Computed values

AlSc3Y2N6 (space group Cm, No. 8) / PBEsol / V/N: 11.9 Å^3/atom
ordered WS1.5Se0.5 (space group P3m1, No. 156), neutral S antisite on the W site (next to 6 S), 24-atom supercell, referenced to the pure elements / PET-OMat-S+D3(BJ) (machine-learned potential) / E_form: 5.92 eV
Zr2Hf2CN3 (space group Imm2, No. 44) / PBEsol / a-axis length: 4.548 Å / b-axis length: 4.550 Å / length of lattice vector c: 9.125 Å
W3Ti2CN4 (space group P3m1, No. 156), neutral W antisite on the Ti site (site 1 of 2), 40-atom host supercell / r2SCAN / electronic density of states near the Fermi level (within about 0.4 eV): 0.302 states/eV per atom
wurtzite GaP, Si dopant on a Ga site, -0.75% biaxial strain in the (0001) plane, 1/18 doping / PBEsol / a-axis length: 3.804 Å / length of lattice vector c: 6.319 Å / average distance from the dopant site to its 4 nearest neighbors: 2.274 Å / volumetric strain based on volume per atom: -0.289 %
w-BN (space group P63mc), (10-10) surface, 11.0 Å film / PET-OMat-S (machine-learned potential) / γ_surf: 2.04 J/m2
LiSbS3 (space group R3c, No. 161) / HSE06@PBE / theoretical maximum gap around the Fermi energy: 1.208 eV / theoretical ε(lowest unoccupied) − ε(highest occupied): 1.208 eV
NiRuSi (space group Pm, No. 6), neutral Si vacancy (site 2 of 4), 24-atom supercell, referenced to the pure elements / r2SCAN (remark: doubtful: it includes the strain energy of another functional's geometry) / E_form: 2.62 eV